Calculated properties

According to rev-vdW-DF2, the band of the antisymmetric Hf-O stretch of O bonded to two Al and Hf (mixed with the bend of OH bonded to two Al; skeletal bend at Al bonded to six O; the lower in wavenumber of 2 such; one mode per cell) at the reacting site after the step O-H* + (O)2HfCl2* → (O)3HfCl* + HCl (earlier: HfCl4 binds at O-H and loses Cl as HCl, then the grafted group loses Cl as HCl to another O-H) on hydroxylated α-Al2O3(0001), with 15.3 bridging OH per nm² (1.4 nm² cell) (remark: the product may have lower forms) has a mean internuclear distance r of the bonds taking part in the stretch of 1.929 Å.
According to DD-RSH-CAM, an arsenic-for-gallium substitution (As_{Ga}) in ordered Ga0.75Al0.25P (space group P-43m) (ordered alloy) (remark: a further charge may be stable) has a most positive stable charge of 2 e and a lowest charge state that is stable of 0.00 e.
According to r2SCAN, an O atom (bonded to 3 In; 2.74 Å from the defect) at an O vacancy holding one H (charge -1; as H on metal; the missing O was bonded to 4 In; nearest metals In at 2.0 Å, In at 2.0 Å, In at 2.5 Å, In at 2.5 Å and Zn at 3.4 Å) in amorphous InGaZnO_x (In/Ga/Zn molar ratio 10/1/1) (remark: such values missed their lab check; a learned potential made the glass; it may ionize in a larger cell; metals trap two of the electrons, and in HSE06 such forms are almost never as stable as charge +1) has a ¹⁷O quadrupolar coupling constant C_Q of 4.89 MHz and an EFG tensor asymmetry of 0.67.
According to rev-vdW-DF2, an ordered monolayer of the carboxylic acid C7H6O2 (R-COOH → RCOO* + H*, R = phenyl, H* on a surface anion) on clean rutile TiO2 (110) surface (3.49 × 10¹⁴ molecules/cm², 2 per cell) (remark: this kind of calculation missed its lab check; sensitive to the slab's thickness; such tilts were far too large) has an average angle between the molecular tails and the surface normal of 27 °.
According to ωB97M-V without VV10//ωB97X-D3(BJ), gaseous Mo(vtms)(CO)5 (name: pentacarbonyl(vinyltrimethylsilane)molybdenum) has a permanent dipole moment of 2.88 D.
According to PBEsol ΔSCF on r²SCAN+rVV10 geometries, a C atom (bonded to 2 H and 2 C, and to Ru of the surface) of intact adsorbed CpH on bare (0001)-oriented ruthenium surface (at a coverage of 0.99/nm²) (remark: not checked against measurements) has a core-level C 1s binding-energy shift (relative to C bonded to 2 H and 2 C in gaseous CpH, after adding the adsorbate-free surface's work function) of -1.04 eV.
According to RPBE on r²SCAN geometries, Sc on Al's site in Mo3Al (space group Pm-3n) (remark: not checked against measurements) has a defect formation energy of dissolved Sc, chemical potentials fixed by bulk Sc and bulk Al of 1.75 eV.
According to DD-r²SCAN + one-dimensional multiphonon theory with HSE06 coupling, the vacancy-gallium pair (V_{O}–Ga_{Zn}) in wurtzite ZnO (M_tot = 1 μ_B at q = +2, M_tot = 0 μ_B at q = +1) (remark: one charge is never the lowest (negative U); the pair isn't bound at some charges; such values missed their lab check badly, and real capture can be far faster) has an electron capture cross-section σ_n at room temperature via direct multiphonon emission, defect charge q = +2 before capture of 1.7e-14 cm².
At the r2SCAN level, an O atom (neighbours Zn at 1.95 Å (which has 4 O), Zn at 1.96 Å (3 O), Zn at 2.00 Å (3 O), Zn at 2.02 Å (4 O); 2.86 Å from the defect) at an O vacancy holding one H (charge 0; as H on metal; the missing O was bonded to 5 Zn; nearest metals Zn at 2.0 Å, Zn at 2.2 Å, Zn at 2.2 Å, Zn at 2.4 Å and Zn at 2.5 Å) in gallium zinc oxide (amorphous, 1 Ga per 5 Zn) (remark: a learned potential made the glass; it may ionize in a larger cell; this form is never the stable one in HSE06) shows a s-orbital spin population in the atom's PAW sphere of 0.009 electrons and a p-projected spin density integrated over the atomic PAW sphere of 0.027 electrons.
According to ωB97M-V//ωB97X-D3(BJ), the gas-phase dissociation Ti(vinyl)(NMe2)3⁺ (rearranged) → Ti(NMe2)3⁺ + C2H3 (remark: not checked against measurements) has an energy of dissociation at 0 K of 1.77 eV.
According to r²SCAN+rVV10, a free-standing 4-cation-layer film of hexagonal P-3m1 La2O3 with (0001) faces (each face carrying 2 additional O as peroxide per 53 Å² cell, 2 × 2 lateral supercell, indexing cell 3.9 × 3.9 × 6.1 Å) (remark: not checked against measurements) has a bulk-referenced out-of-plane strain between cation planes 1 and 2 (labeled from the surface, two-face average) of 13.6 % and a bulk-referenced out-of-plane strain between cation planes 2 and 3 (labeled from the surface, two-face average) of 0.9 %.
At the r²SCAN+rVV10 level, the band of the bend of OH bonded to Si (mixed with the bend of CH bonded to two C and Hf; Si-O stretch of OH bonded to Si; the lower in wavenumber of 2 such; one mode per cell) at the reacting site before the step O-Hf(C5H5)2Cl* + H2O → O-Hf(C5H5)2(OH)* + HCl (earlier: HfCp2Cl2 binds at O-H and loses Cl as HCl) on hydroxylated (101) face of α-cristobalite SiO2 with 4.9 OH nm⁻² present as single silanols (supercell cross-section 1.6 nm²) shows a share of the assigned vibration in the band of 48 %.
According to PBEsol on HSE06 geometries, the niobium-nitrogen pair (Nb_{Hf}–N_{O}) in baddeleyite-type HfO2 (charge +1, spin 1/2, on the O site with 3 Hf at a mean 2.08 Å, about C1 symmetry, nucleus: Hf with 6 O at 2.02 to 2.25 Å and 1 N at 2.23 Å, 2.23 Å from the atom with the most spin) (remark: hardly checked against measurements for such a metal; this charge is never the stable one; the isotropic part lacks core polarization) has an isotropic component of the ¹⁷⁷Hf hyperfine tensor of -13.1 MHz and a dipolar ¹⁷⁷Hf hyperfine coupling constant T (A∥ = a_iso + 2T) of -0.39 MHz.
According to HSE06, As on In's site in zinc-blende InP (space group F-43m) (charge +1, spin 1/2, about Td symmetry, nucleus: As with 4 P at 2.45 to 2.47 Å, part of the defect, 2.45 Å from the atom with the most spin) (remark: the isotropic part lacks core polarization; in a test radical the isotropic part was over 25% off the all-electron value) has a ⁷⁵As principal hyperfine coupling constant of smallest magnitude of 3176 MHz, a ⁷⁵As A-tensor principal value (second largest in magnitude) of 3176 MHz and a largest-magnitude principal value of the ⁷⁵As hyperfine tensor of 3176 MHz.
According to ωB97M-V//ωB97X-D3(BJ), the abstraction reaction Si(OCH3)4 + CH3 → Si(OCH2)(OCH3)3 + CH4 in the gas phase has an Eckart tunneling correction factor for the highest transition state at 100 °C of 12, an Eckart tunneling correction factor for the highest transition state at 200 °C of 4.1, an Eckart tunneling correction factor for the highest transition state at 300 °C of 2.6 and an Eckart tunneling correction factor for the highest transition state at 400 °C of 2.
At the ωB97M-V/SMD//B3LYP-D4 level, the first transition state in the aqueous cleavage of the Si-O bond of Si(CH3)(OH)2-OSiH3 (a cluster model of a low-k organosilicate) by F⁻ (6 further explicit waters, etchant at 1 mol/L, associative path; at this point: Si-F forms) shows a Si–O(leaving group) Wiberg bond index of 0.61, a net atomic charge of the silicon centre from intrinsic atomic orbitals of 1.79 e, an intrinsic atomic orbital (IAO) charge of the departing oxygen of -1.01 e and a forming-bond Si–F Wiberg index of 0.23.
At the binary-encounter-Bethe (BEB) theory on Hartree-Fock orbitals with an ωB97M-V threshold level, gaseous Ga(OH)(Me-amd)2 (name: bis(N,N'-dimethylacetamidinato)(hydroxo)gallium) (remark: not checked against measurements) shows an electron impact energy at maximum σ_ion of 80 eV.
At the DD-r²SCAN level, the germanium-germanium pair (Ge_{Si}–Ge_{Si}) in β-Si3N4 (space group P63/m) (spin state with total moment 1 μB for defect charge -1 and 0 μB for defect charge -2, metastable form of the defect at charge -2) (remark: one charge is never the lowest (negative U)) shows a (-1/-2) double acceptor level above the valence band of 5.84 eV and a (-1/-2) double acceptor level below the conduction band of 1.11 eV.
According to PBEsol on rescaled r²SCAN geometries, C at a vacancy trap on the W sublattice of WN (space group Pm-3m) (C at a site neighboring 5 W) (remark: not checked against measurements) has an E_b of interstitial C to the vacancy (no ZPE, E_b > 0 for attraction) of 0.99 eV and a C–vacancy binding energy (relative to interstitial C, positive for attraction, with r2SCAN ZPE correction) of 0.99 eV.
According to HSE06 on r²SCAN geometries, an O atom (bonded to 3 Ga at 1.84 to 1.86 Å) in gallium zinc oxide (amorphous, 2 Ga per 1 Zn) (melt-quench model no. 3, without defects) (remark: such values missed their lab check; a learned potential made the glass) has a ¹⁷O quadrupolar coupling constant C_Q of 5.80 MHz.
At the r²SCAN+rVV10 level, a germanium-for-magnesium substitution (Ge_{Mg}) in ordered Mg0.75Cd0.25Te (space group P-43m) (ordered alloy) shows a QTAIM charge of the Ge atom with the defect in the +2 charge state of 0.53 e, a QTAIM charge of the Ge atom with the defect in the +1 charge state of 0.50 e and a QTAIM charge of the Ge atom with the defect in the 0 charge state of 0.50 e.
According to r²SCAN+rVV10, interstitial molybdenum (Mo_{i}) in cristobalite-like GeSe2 (space group I-42d) has a QTAIM charge of the Mo atom with the defect in the +3 charge state of 1.27 e, a QTAIM charge of the Mo atom with the defect in the +2 charge state of 1.13 e, a QTAIM charge of the Mo atom with the defect in the +1 charge state of 1.02 e and a QTAIM charge of the Mo atom with the defect in the 0 charge state of 0.95 e.
According to r²SCAN+rVV10, Hf0.5Zr0.5O2 (polar orthorhombic Pca2₁) doped with Sr on 3.12% of the cation sublattice and charge-balanced by vacancies on 1.56% of O sites (film orientation (001), biaxial strain -1%, one Zr16Hf15SrO63 SQS, switching path: uniform, via tetragonal) (remark: not checked against measurements) has a ΔE_sw (switching barrier) of 57.4 meV per formula unit, an E_reversed − E_initial (dopants fixed in place) of 33.0 meV per formula unit and a ½ΔP on switching, c-axis component of 51.4 μC/cm².
At the HSE06 on r²SCAN+rVV10 geometries level, ZrO2 in the tetragonal P42/nmc phase with 6.25% strontium and 12.5% niobium substitution on the cation sublattice (no applied stress, one SQS realization with cell contents Zr26Nb4Sr2O64) (remark: the same calculation in r2SCAN+rVV10 missed its lab check; the tetragonal cell is distorted, and is tetragonal only on average) shows an energy relative to the polar orthorhombic Pca2_1 phase of -2.6 meV per formula unit.